{"formula": "orthorhombic PtGeS", "sg": "Pca2₁, No. 29", "xc": "hybrid DFT (HSE06)", "me* [m_0]": 0.23}
{"formula": "BiSbTe₃", "case": "isolated sheet", "xc": "DFT (PBEsol)", "me* [m_0]": 0.09}
{"formula": "rhombohedral strontium niobium oxide (Sr₃Nb₂O₈)", "sg": "R3̄m, No. 166", "xc": "mBJ", "me* [m_0]": 1.92}
{"formula": "LaAgTiO4", "sg": "P4/nmm", "case": "at 3 GPa", "xc": "DFT (PBEsol)", "me* [m_0]": 0.64}
{"formula": "SrAg2SeTe", "sg": "P3m1", "xc": "r²SCAN-L", "me* [m_0]": 0.14}
{"formula": "21R-SiC", "sg": "R3m", "xc": "GFN1-xTB (tight binding)", "me* [m_0]": 0.57, "experiment": "SiC (α, P63mc): electron mass = 0.6 m_e (averaged effective mass)"}
{"formula": "orthorhombic calcium hafnium sulfide (Ca₂HfS₄)", "sg": "Pbam, No. 55", "case": "lattice fixed to that of Sr₂HfS₄", "xc": "DFT (LDA)", "me* [m_0]": 0.55}
{"formula": "orthorhombic ZnP₂ (zinc diphosphide)", "sg": "Pna2₁, No. 33", "xc": "DFT (PBEsol)", "me* [m_0]": 0.48}
{"formula": "Pb3O4", "sg": "Pbam", "case": "at 9 GPa", "xc": "DFT (r2SCAN)", "me* [m_0]": 0.52}
{"formula": "trigonal Mg₃Zn₃S₄Se₂", "sg": "P3m1, No. 156", "case": "-2% uniaxial strain parallel to [11̄00]", "xc": "DFT (PBEsol)", "me* [m_0]": 0.18}
{"formula": "triclinic HgGa₂SSe₃", "sg": "P1, No. 1", "xc": "DFT (r2SCAN)", "me* [m_0]": 0.16}
{"formula": "monoclinic silver phosphide (Ag₃P₁₁)", "sg": "Cm, No. 8", "case": "(001)-plane biaxial strain: -3%", "xc": "DFT (r2SCAN)", "me* [m_0]": 0.47}
{"formula": "tetragonal GeTiO₃", "sg": "P4mm, No. 99", "case": "pressurized to 16 GPa", "xc": "DFT (r2SCAN)", "remark": "doubtful", "me* [m_0]": 0.95}
{"formula": "alpha-cristobalite SiO2", "sg": "P41212", "case": "+1.5% shear strain between [001] and [110]", "xc": "hybrid DFT (HSE06)", "me* [m_0]": 0.55, "experiment": "SiO2 (amorphous): electron mass = 0.5 m_e (film, tunnelling effective mass, thermally grown thin oxide, Fowler-Nordheim tunnelling)"}
{"formula": "tetragonal MgHfO₃ (magnesium hafnate)", "sg": "P4mm, No. 99", "xc": "rSCAN", "me* [m_0]": 0.42}
{"formula": "Sc2GeO5", "sg": "C2/c", "case": "+1% uniaxial strain along [010]", "xc": "DFT (r2SCAN)", "me* [m_0]": 0.93}